Simulation summary

VWS3Se (P3m1) was studied in rev-vdW-DF2, where its density of states within about 0.2 eV of the Fermi level equals 0.382 states/eV per atom, its spin polarisation near the Fermi level equals -40.54 % and its largest spin moment on one atom equals 0.668 μB. LiPb intermetallic (Fd-3m) was studied in PET-OMat-S (machine-learned potential), where its formation energy equals -0.19 eV per atom. Measurements on LiPb (ζ) find a formation enthalpy of -61.2 kJ/mol. the tungsten iridium oxide WIrO6 (P4/mmm) was studied in SCAN, where its density of states within about 0.2 eV of the Fermi level equals 0.381 states/eV per atom. Within HSE06@PBE, the tin oxide SnO (Cmc21) (at 1 GPa) is found to have a theoretical band gap of 1.83 eV. In the lab, SnO (P4/nmm) at ambient pressure shows a band gap of 0.7 eV (indirect, approximate). Within r2SCAN+D3(BJ), AlB3N4 (Imm2) (at 4 GPa) is found to have an electron effective mass of 0.54 electron masses. the tungsten nitride WN (Fm-3m) was studied in PBE, where its density of states within about 0.2 eV of the Fermi level equals 0.658 states/eV per atom and its energy relative to the WC type structure equals 399.1 meV/atom. TiPt3SSe7 (Pm) was studied in optB88-vdW (remark: doubtful), where its density of states within about 0.4 eV of the Fermi level equals 0.236 states/eV per atom. ordered Sn0.5Ge0.5 (Imm2) (-2% uniaxial strain along [010]) was studied in PBEsol, where its density of states within about 0.2 eV of the Fermi level equals 0.089 states/eV per atom, its energy relative to the unstrained cell equals 2.917 meV/atom and its uniaxial stress, positive in tension equals -1.602 GPa. BN (P-6m2) (+4.5% biaxial strain in the (0001) plane, other dimensions held) was studied in GFN1-xTB (tight binding), where its lowest optical phonon at the zone centre (negative if imaginary) equals 14.80 cm⁻¹. the tungsten titanium carbide WTi4C5 (R-3m) (+3% biaxial strain in the (10-10) plane) was studied in GFN1-xTB (tight binding), where its energy relative to the unstrained cell equals 25.01 meV/atom and its mean in-plane stress, positive in tension equals 13.31 GPa. Within PBE+D3(BJ), SbBr3 (C2/m) is found to have a lowest optical phonon at the zone centre (negative if imaginary) of 38.41 cm⁻¹. the rubidium nickel bromide RbNiBr3 (P63/mmc) (on the lattice of RbNiCl3) was studied in PBEsol+U, where its magnetic moment equals 0.40 μB per atom. Within PBE, HfSiC2 (P3m1) is found to have a volume of 13.3 Å³ per atom. ordered In0.5Ga1.5O3 (R3) (-1.2% biaxial strain in the (0001) plane) was studied in PBEsol, where its electron effective mass equals 0.21 electron masses. Within PBE, the lanthanum yttrium aluminum oxide LaYAl2O6 (I-42m) (-0.8% uniaxial strain along [100]) is found to have a theoretical smallest direct gap of 3.630 eV. Within PBE, CdZnSn2O6 (R3) is found to have a volume of 12.7 Å³ per atom. the iron thallium telluride Fe3TlTe3 (P63/m) was studied in LDA, where its density of states within about 0.4 eV of the Fermi level equals 0.635 states/eV per atom, its spin polarisation near the Fermi level equals 37.59 % and its largest spin moment on one atom equals 2.187 μB. Within PBE, BaPbP (P-6m2) is found to have a density of 6.351 g/cm³, a mean distance to the nearest neighbour of 3.129 Å, a lattice constant a of 4.945 Å, a lattice constant c of 4.636 Å and a mean distance from the Ba site to its 12 nearest neighbours of 3.677 Å. NbWTa2Ge8 (Pmmm) was studied in PET-OMAD-S (machine-learned potential), where its shear modulus (Hill average) equals 109.3 GPa and its Young's modulus (Hill average) equals 265.8 GPa. the cesium rubidium osmium oxide CsRbOs4O12 (I-4m2) was studied in SevenNet-0 (machine-learned potential) (remark: doubtful), where its formation energy equals -1.24 eV per atom. Within PET-OMat-S (machine-learned potential), TiNbCo4 (R-3m) (remark: without LO-TO splitting) is found to have a highest zone-center phonon of 359 cm⁻¹. Within PBE, BAlN2 (P-6m2) is found to have a volume of 10.2 Å³ per atom. Within PBEsol, Ga3N2Sb (P63mc) is found to have a density of 6.200 g/cm³, a mean distance to the nearest neighbour of 2.077 Å, a lattice constant a of 3.156 Å, a lattice constant c of 22.29 Å and a mean distance from the Sb site to its 4 nearest neighbours of 3.047 Å. Within PBEsol, monoclinic HfO2 (P21/c) (+2.4% biaxial strain in the (001) plane) (remark: doubtful) is found to have a hole mass (harmonic mean over directions) of 2.505 m_e.